Simulation summary

r2SCAN+rVV10 predicts that the reaction [C2H5O]* + MoCl5 → Cl* + [C2H5O]MoCl4 at a full inhibitor layer of ethanol (bound by EtOH + OH* → C2H5O* + H2O; 5.4 per nm²) on amorphous Al2O3 surface bearing 7.2 OH groups per nm² (1.11 nm² cell) (remark: not checked against measurements; in the adsorbed product the ligand only bridges to the surface; one patch of a glass that a learned potential made; the slab has a lower form) has a reaction energy with the products still adsorbed, referenced to the separated reactants of -1.78 eV.

rev-vdW-DF2 on r2SCAN+rVV10 geometries gives the reaction Si-CH3 + H2O → Si-OH + CH4 of one molecule with one Si-CH3 bond in organosilicate glass (SiCOH) with one methyl group to three Si (modelled as Si30C10O55H30) (at one 1.83 Å bond picked for a low product, with the attacked Si bonded to 3 O and 1 C, and the leaving C to 3 H and 1 Si at angles of 109°, 112° and 113° to the bond) (remark: the same calculation in r2SCAN+rVV10 missed its lab check on reaction energies; the glass is a bond-switching model) a net reaction energy (zero at infinitely separated molecule and glass, byproduct evolved as free gas, exothermic negative) of -1.35 eV.

r2SCAN+rVV10 predicts that the reaction [C2H4O]H* + HfCl4 → [C2H4O]HfCl3* + HCl at a full inhibitor layer of ethanol (bound by EtOH → C2H5O* + ½ H2; 4.2 per nm²) on bare Pt(111) (1.67 nm² cell) (remark: not checked against measurements; the reference layer relaxed to a lower form) has a net reaction energy with reactants and products at infinite separation of -0.36 eV.

optB88-vdW//r2SCAN+rVV10 predicts that the reaction [C2H3O2]* + Ru(EtCp)(dmpd) → dmpd* + [C2H3O2]Ru(EtCp)* (Ru(EtCp)(dmpd) = (2,4-dimethylpentadienyl)(ethylcyclopentadienyl)ruthenium) at a full inhibitor layer of acetic acid (bound by AcOH + OH* → C2H3O2* + H2O; 3.4 per nm²) on amorphous SiO2 surface bearing 4.1 OH groups per nm² (1.45 nm² cell) (remark: not checked against measurements; one patch of a glass that a learned potential made; the slab has a lower form) has a reaction energy with the products still adsorbed, referenced to the separated reactants of -0.18 eV and a net reaction energy with reactants and products at infinite separation of 1.81 eV.

optB88-vdW//rev-vdW-DF2 gives the reaction CCN* → CN* + C* on Si-terminated tetragonal MoSi2(112) (remark: not checked against measurements; the surface itself rearranges) a reaction energy E_rxn, non-interacting separate adsorbates of 0.87 eV.

RPBE//rev-vdW-DF2 gives the surface reaction CH3N_ads → CH2N_ads + H_ads on CoAl(110), Al/Co termination (remark: not checked against measurements) a reaction energy E_rxn, non-interacting separate adsorbates of -0.30 eV.

optB88-vdW//rev-vdW-DF2 gives the elementary step CH3N(CH2)CH3* → N(CH3)2* + CH2* on Al-terminated γ-phase TiAl(110) (remark: not checked against measurements) a reaction energy E_rxn, non-interacting separate adsorbates of -0.74 eV.

optB88-vdW//rev-vdW-DF2 predicts that the reaction SiCl3I* → SiCl3* + I* on Ni-terminated δ-Ni2Si(100) (axes b < a < c) (remark: not checked against measurements) has a reaction energy E_rxn, non-interacting separate adsorbates of -1.58 eV.

rev-vdW-DF2 predicts that the elementary step TaF5(ads) + H(ads) → TaF4(ads) + HF(ads) on the Si-terminated (10-12) surface of TaSi2 (remark: this method puts whole depositions too far uphill) has a reaction energy E_rxn, non-interacting separate adsorbates of 0.95 eV.

optB88-vdW//rev-vdW-DF2 predicts that the reaction AlI* → Al* + I* on Al/Rh-terminated RhAl(110) (remark: this method puts whole depositions too far uphill) has a reaction energy E_rxn, non-interacting separate adsorbates of 0.09 eV.

optB88-vdW//rev-vdW-DF2 predicts that the Al(C2H5)2 + NiCl2 → Al(C2H5)2Cl + NiCl reaction with all species adsorbed on Al/Ni-terminated NiAl(110) (remark: this method puts whole depositions too far uphill) has a reaction energy E_rxn, non-interacting separate adsorbates of -0.11 eV.

rev-vdW-DF2 predicts that the reaction CCOH* → CCO* + H* on Ru(10-15) (remark: not checked against measurements) has a reaction energy E_rxn, non-interacting separate adsorbates of -0.37 eV.

rev-vdW-DF2//r2SCAN+rVV10 predicts that the reaction SiH2* → Si* + H2(g) (elimination from an adsorbed fragment; the group's H leaves with one of its own H atoms) bridging neighbouring atoms of two dimers in one row (Si and Si) on Si(001)-(2×1):H surface, apart from the reacting sites (2.36 nm² cell) (remark: not checked against measurements) has an E_rxn to fully separated products of 1.15 eV, a reaction energy to the adsorbed products, before desorption of 1.12 eV and a desorption energy E_des (gaseous product) of 0.02 eV.

RPBE//rev-vdW-DF2 gives the elementary step C2H4* + * → CH2CH* + H* on Ir(111) (remark: not checked against measurements) a reaction energy E_rxn, non-interacting separate adsorbates of -0.06 eV.

RPBE//rev-vdW-DF2 gives the reaction CoCp(CO)2* + O* → Co(cyclo[CCHCHCHCH])(CO)2* + OH* on Co(0001) (remark: this method puts whole depositions too far uphill) a reaction energy E_rxn, non-interacting separate adsorbates of 0.71 eV.

r2SCAN+rVV10//rev-vdW-DF2 gives Ta(N(CH3)2)5* → Ta(N(CH3)2)4* + N(CH3)2* on the Al-terminated Al3Ta(110) surface (remark: this method puts whole depositions too far uphill) a reaction energy E_rxn, non-interacting separate adsorbates of -2.08 eV.

r2SCAN+rVV10//rev-vdW-DF2 gives the splitting of surface-bound OH into adsorbed hydrogen and oxygen atoms on Al/Sc-terminated Al3Sc(111) (remark: not checked against measurements) a reaction energy E_rxn, non-interacting separate adsorbates of -1.16 eV.

r2SCAN+rVV10 predicts that the reaction O-H* + AlMe2(OiPr) → O-AlMe(OiPr)* + CH4 (first ligand exchange) on a-InGaZnO4 slab with a surface OH concentration of 6.9 per nm² (1.16 nm² cell) (remark: not checked against measurements; one patch of a glass that a learned potential made) has a reaction energy after byproduct desorption, relative to the separated reactants of -3.81 eV, an energy of the adsorbed products relative to the separated reactants, prior to desorption of -3.98 eV and a desorption energy of the gaseous byproduct of 0.17 eV.

optB88-vdW//rev-vdW-DF2 gives CH2N_ad → HCN_ad + H_ad on RhSi(011) (MnP-type, Si-terminated, axes b < a < c) (remark: not checked against measurements) a reaction energy E_rxn, non-interacting separate adsorbates of 0.35 eV.

optB88-vdW//rev-vdW-DF2 predicts that the elementary step CH3COH* + * → CH3CO* + H* on Rh(111) (remark: not checked against measurements) has a reaction energy E_rxn, non-interacting separate adsorbates of -0.57 eV.

RPBE//rev-vdW-DF2 gives the reaction CoCp(CO)2* + H* → Co(CO)2* + CpH* on Co/Si-terminated CoSi(100) (remark: this method puts whole depositions too far uphill) a reaction energy E_rxn, non-interacting separate adsorbates of -0.46 eV.

r2SCAN+rVV10 predicts that the reaction Hf(OtBu)4 → C16H35HfO4* + H* (by C-H scission; Hf(OtBu)4 = tetrakis(tert-butoxo)hafnium) at a full inhibitor layer of butanethiol (bound by BuSH → C4H9S* + ½ H2; 6.1 per nm²), less one molecule per cell, on Cu (111), bare (1.48 nm² cell) (remark: not checked against measurements; a surface atom is drawn up, over an unknown barrier) has a reaction energy with the products still adsorbed, referenced to the separated reactants of 1.21 eV.

optB88-vdW//r2SCAN+rVV10 predicts that the reaction NH2* + MeSH → SMe* + NH3 (MeSH = methanethiol) on a-Si3N4 slab terminated by NH2 (4.3 nm⁻²) and NH (4.3 nm⁻²) (1.16 nm² cell) (remark: not checked against measurements; its edge-sharing tetrahedra may be unusually reactive; one patch of a glass that a learned potential made; the slab has a lower form) has a reaction energy with the products still adsorbed, referenced to the separated reactants of -0.68 eV, a net reaction energy with reactants and products at infinite separation of -0.10 eV and a desorption energy E_des of the gas-phase product of 0.58 eV.

optB88-vdW//rev-vdW-DF2 gives the elementary step cyclo[C(CH2CH3)(SiI2)CHCHCHCH]* → C5H4Et* + SiI2* on the NiSi(111) surface terminated by both nickel and silicon (remark: not checked against measurements; the surface itself rearranges; a bond is so stretched that an adsorbate may be little more than its pieces) a reaction energy E_rxn, non-interacting separate adsorbates of -0.58 eV.